crystal  space group  case  method  depth of the valence band maximum below the vacuum level in semilocal DFT [eV]  electron affinity (semilocal DFT) [eV]
Y2MgGeO6  P21/c  (010) surface, against: Si  DFT (r2SCAN)  7.05  1.34
AsCsMg(001) surface  P4/nmm, No. 129  -  r2SCAN+rVV10  1.57  0.09